Computed values

CaTl2I4 (C2/m) / r²SCAN / electron effective mass: 0.47 m_e
monoclinic ZrTeSe$_4$ (C2/m, monoclinic) / rev-vdW-DF2 (remark: without LO-TO splitting) / highest Γ-point phonon frequency: 231 1/cm